DFT results

tetragonal ordered AlSb₀.₅As₀.₅ (#115), Al-site Li, atomically ordered alloy | r2SCAN+rVV10 | Bader charge of the Li atom in charge state -1: 0.85 e | Bader charge of the Li atom in charge state -2: 0.85 e